Simulation summary

When the Si–O bond-breaking reaction of H₃PO₄ with the tin silicate cluster Si(OH)₃-OSn(OH)₃ in water (3 additional explicit water molecules, 1 M etchant, associative mechanism) is calculated with ωB97M-V/SMD//B3LYP-D4 (remark: this method missed its lab check; the metal has fewer neighbors than in many solids, so may react far more easily than its film; the metal may hold too few waters; forms with a further bridge, which can be much lower, were left out), the gas-phase ΔEel part of the activation Gibbs energy at 25 °C is 56.2 kJ/mol, the implicit solvation contribution to the free energy barrier at 25 °C is -17.5 kJ/mol, the ΔZPVE term in ΔG‡ (25 °C) is 3.9 kJ/mol, the thermal enthalpy contribution to the Gibbs free energy of activation at 25 °C is -5.1 kJ/mol and the entropy term (-TΔS) of the free energy barrier at 25 °C is 13.2 kJ/mol. When the aqueous cleavage of the Sc-O bond of Sc(OH)2(H2O)-OSi(OH)3 (a cluster model of a silicate of Sc) by HCl (3 further explicit waters, etchant at 1 mol/L, its parts already together, a path on which the metal first binds the new group) is calculated with ωB97M-V/SMD//B3LYP-D4 (remark: this method missed its lab check; the metal has fewer neighbors than in many solids, so may react far more easily than its film; the metal may hold too few waters; ωB97M-V's barriers on metals are below measured ones; forms with a further bridge, which can be much lower, were left out), the gas-phase ΔEel part of the activation Gibbs energy at 25 °C is 37.6 kJ/mol, the implicit solvation contribution to the free energy barrier at 25 °C is 20.4 kJ/mol, the ΔZPVE term in ΔG‡ (25 °C) is -2.2 kJ/mol, the thermal enthalpy contribution to the Gibbs free energy of activation at 25 °C is -3.6 kJ/mol and the entropy term (-TΔS) of the free energy barrier at 25 °C is 7.5 kJ/mol. We ran ωB97M-V/SMD//B3LYP-D4 on the aqueous cleavage of the Zr-N bond of ZrF3-NH2 (a cluster model of the oxidised surface of a nitride of Zr) by HF2⁻ (3 further explicit waters, etchant at 1 mol/L, a path on which the metal first binds the new group) (remark: this method missed its lab check; the metal has fewer neighbors than in many solids, so may react far more easily than its film; the metal may hold too few waters; ωB97M-V's barriers on metals are below measured ones) and found that its gas-phase ΔEel part of the activation Gibbs energy at 25 °C is 65.0 kJ/mol, its implicit solvation contribution to the free energy barrier at 25 °C is -25.0 kJ/mol, its ΔZPVE term in ΔG‡ (25 °C) is -1.3 kJ/mol, its thermal enthalpy contribution to the Gibbs free energy of activation at 25 °C is -2.8 kJ/mol and its entropy term (-TΔS) of the free energy barrier at 25 °C is 6.9 kJ/mol. When the breaking of the Ge-Si bond in a cluster model of SiGe, GeH(OH)₂-SiH₃, on reaction with NH₂O⁻ in the aqueous phase (3 additional explicit water molecules, 1 M etchant, associative mechanism) is calculated with ωB97M-V/SMD//B3LYP-D4 (remark: this method missed its lab check; ωB97M-V's barriers for Ge and SiGe are far above those from measured etch rates), the gas-phase ΔEel part of the activation Gibbs energy at 25 °C is -60.7 kJ/mol, the implicit solvation contribution to the free energy barrier at 25 °C is 81.9 kJ/mol, the ΔZPVE term in ΔG‡ (25 °C) is 9.5 kJ/mol, the thermal enthalpy contribution to the Gibbs free energy of activation at 25 °C is -0.7 kJ/mol and the entropy term (-TΔS) of the free energy barrier at 25 °C is 54.4 kJ/mol. We ran ωB97M-V/SMD//B3LYP-D4 on Si–O bond cleavage in SiF₃-OSiH₃ (a cluster model of SiO₂) by F⁻ in aqueous solution (2 additional explicit water molecules, 1 M etchant, associative mechanism) (remark: this method missed its lab check) and found that its gas-phase ΔEel part of the activation Gibbs energy at 25 °C is 112.9 kJ/mol, its implicit solvation contribution to the free energy barrier at 25 °C is -70.8 kJ/mol, its ΔZPVE term in ΔG‡ (25 °C) is -5.8 kJ/mol, its thermal enthalpy contribution to the Gibbs free energy of activation at 25 °C is -8.4 kJ/mol and its entropy term (-TΔS) of the free energy barrier at 25 °C is 20.9 kJ/mol. We ran ωB97M-V/SMD//B3LYP-D4 on the aqueous cleavage of the Si-O bond of Si(CH3)(OH)2-OSi(OH)3 (a cluster model of a low-k organosilicate) by two HF (3 further explicit waters, etchant at 1 mol/L, its parts already together, associative path) (remark: this method missed its lab check) and found that its gas-phase ΔEel part of the activation Gibbs energy at 25 °C is 10.5 kJ/mol, its implicit solvation contribution to the free energy barrier at 25 °C is -16.7 kJ/mol, its ΔZPVE term in ΔG‡ (25 °C) is 15.2 kJ/mol, its thermal enthalpy contribution to the Gibbs free energy of activation at 25 °C is -2.6 kJ/mol and its entropy term (-TΔS) of the free energy barrier at 25 °C is 60.2 kJ/mol. When the aqueous oxidation of the Si-Si bond of Si(SiH₃)₃-SiH₃ (a silicon cluster model) by H₂O₂ with F⁻ (+3 explicit H2O, [preassociated etchant] = 1 M, stepwise oxidation) is calculated with ωB97M-V/SMD//B3LYP-D4 (remark: this method missed its lab check), the gas-phase ΔEel part of the activation Gibbs energy at 25 °C is -28.1 kJ/mol, the implicit solvation contribution to the free energy barrier at 25 °C is 72.1 kJ/mol, the ΔZPVE term in ΔG‡ (25 °C) is -2.4 kJ/mol, the thermal enthalpy contribution to the Gibbs free energy of activation at 25 °C is 5.9 kJ/mol and the entropy term (-TΔS) of the free energy barrier at 25 °C is 39.3 kJ/mol. When the aqueous cleavage of the Si-H bond of SiH-H on an edge of a ten-atom cage cut from silicon and capped with H, as on a (100) face (a cluster model of silicon) by HF2⁻ with NH4⁺ (associative mechanism, 3 additional explicit waters, preformed etchant complex at 1 mol/L) is calculated with ωB97M-V/SMD//B3LYP-D4 (remark: this method missed its lab check), the gas-phase ΔEel part of the activation Gibbs energy at 25 °C is 63.0 kJ/mol, the implicit solvation contribution to the free energy barrier at 25 °C is -34.7 kJ/mol, the ΔZPVE term in ΔG‡ (25 °C) is 2.5 kJ/mol, the thermal enthalpy contribution to the Gibbs free energy of activation at 25 °C is 1.2 kJ/mol and the entropy term (-TΔS) of the free energy barrier at 25 °C is 52.2 kJ/mol. When Si–As bond rupture of SiF₃–AsH₂, a Si:As cluster model, by water-solvated OH⁻ (3 additional explicit water molecules, 1 M etchant, associative mechanism) is calculated with ωB97M-V/SMD//B3LYP-D4 (remark: this method missed its lab check), the gas-phase ΔEel part of the activation Gibbs energy at 25 °C is 51.2 kJ/mol, the implicit solvation contribution to the free energy barrier at 25 °C is 9.4 kJ/mol, the ΔZPVE term in ΔG‡ (25 °C) is -10.9 kJ/mol, the thermal enthalpy contribution to the Gibbs free energy of activation at 25 °C is -0.2 kJ/mol and the entropy term (-TΔS) of the free energy barrier at 25 °C is -2.8 kJ/mol. When Si-O bond breaking by H₃PO₄(aq) in SiO₂ modeled as a Si(OH)F₂-OSiH₃ cluster (4 additional explicit water molecules, 1 M etchant, associative mechanism) is calculated with ωB97M-V/SMD//B3LYP-D4 (remark: this method missed its lab check), the gas-phase ΔEel part of the activation Gibbs energy at 25 °C is -56.7 kJ/mol, the implicit solvation contribution to the free energy barrier at 25 °C is 39.8 kJ/mol, the ΔZPVE term in ΔG‡ (25 °C) is 7.2 kJ/mol, the thermal enthalpy contribution to the Gibbs free energy of activation at 25 °C is -2.0 kJ/mol and the entropy term (-TΔS) of the free energy barrier at 25 °C is 59.7 kJ/mol. When the aqueous cleavage of the Si-N bond of Si(CH3)(NH2)2-NHSiH3 (a cluster model of SiCN) by HF2⁻ with NH4⁺ (3 further explicit waters, etchant at 1 mol/L, its parts already together, associative path) is calculated with ωB97M-V/SMD//B3LYP-D4 (remark: this method missed its lab check; probably overstates the barrier, as another protonated group would leave first; another path, with a much lower barrier, may be taken instead; ωB97M-V's Si-N barriers are far below those from measured etch rates), the gas-phase ΔEel part of the activation Gibbs energy at 25 °C is 91.3 kJ/mol, the implicit solvation contribution to the free energy barrier at 25 °C is -47.2 kJ/mol, the ΔZPVE term in ΔG‡ (25 °C) is -7.6 kJ/mol, the thermal enthalpy contribution to the Gibbs free energy of activation at 25 °C is -3.5 kJ/mol and the entropy term (-TΔS) of the free energy barrier at 25 °C is 6.1 kJ/mol. When F⁻-mediated scission of the Si-Si σ bond in Si(OH)₃-Si(OH)₃ in water (cluster model of silicon) (3 additional explicit water molecules, 1 M etchant, associative mechanism) is calculated with ωB97M-V/SMD//B3LYP-D4 (remark: this method missed its lab check), the gas-phase ΔEel part of the activation Gibbs energy at 25 °C is -129.4 kJ/mol, the implicit solvation contribution to the free energy barrier at 25 °C is 102.8 kJ/mol, the ΔZPVE term in ΔG‡ (25 °C) is 21.6 kJ/mol, the thermal enthalpy contribution to the Gibbs free energy of activation at 25 °C is -8.6 kJ/mol and the entropy term (-TΔS) of the free energy barrier at 25 °C is 75.5 kJ/mol. When Sc(OH)₂(H₂O)–OSc(OH)₂(H₂O) + H₃O⁺(aq) (Sc–O acid hydrolysis, Sc₂O₃ cluster model) (hydrolytic pathway, 1 M etchant, 3 added explicit waters) is calculated with ωB97M-V/SMD//B3LYP-D4 (remark: this method missed its lab check; the metal has fewer neighbors than in many solids, so may react far more easily than its film; the metal may hold too few waters; ωB97M-V's barriers on metals are below measured ones; forms with a further bridge, which can be much lower, were left out), the gas-phase ΔEel part of the activation Gibbs energy at 25 °C is 28.8 kJ/mol, the implicit solvation contribution to the free energy barrier at 25 °C is 16.4 kJ/mol, the ΔZPVE term in ΔG‡ (25 °C) is -0.8 kJ/mol, the thermal enthalpy contribution to the Gibbs free energy of activation at 25 °C is -4.9 kJ/mol and the entropy term (-TΔS) of the free energy barrier at 25 °C is 10.4 kJ/mol. We ran ωB97M-V/SMD//B3LYP-D4 on neutral aqueous hydrolysis of Ge(OH)₃–OGe(OH)₃ (a cluster mimicking GeO₂) at the Ge–O bond (no further explicit waters, etchant at 1 mol/L, direct path with no adduct) (remark: this method missed its lab check) and found that its gas-phase ΔEel part of the activation Gibbs energy at 25 °C is 52.0 kJ/mol, its implicit solvation contribution to the free energy barrier at 25 °C is 21.0 kJ/mol, its ΔZPVE term in ΔG‡ (25 °C) is 3.0 kJ/mol, its thermal enthalpy contribution to the Gibbs free energy of activation at 25 °C is -4.5 kJ/mol and its entropy term (-TΔS) of the free energy barrier at 25 °C is 33.1 kJ/mol. When Zn-Te bond breaking by H₃PO₄(aq) in ZnTe modeled as a Zn(OH)(H₂O)₂-TeH cluster (with 3 extra explicit water molecules and 1 M etchant, route where the new group first attaches to the metal) is calculated with ωB97M-V/SMD//B3LYP-D4 (remark: this method missed its lab check; the metal has fewer neighbors than in many solids, so may react far more easily than its film; the metal may hold too few waters; ωB97M-V's barriers on metals are below measured ones), the gas-phase ΔEel part of the activation Gibbs energy at 25 °C is 44.6 kJ/mol, the implicit solvation contribution to the free energy barrier at 25 °C is 1.5 kJ/mol, the ΔZPVE term in ΔG‡ (25 °C) is -3.9 kJ/mol, the thermal enthalpy contribution to the Gibbs free energy of activation at 25 °C is -1.0 kJ/mol and the entropy term (-TΔS) of the free energy barrier at 25 °C is 3.7 kJ/mol.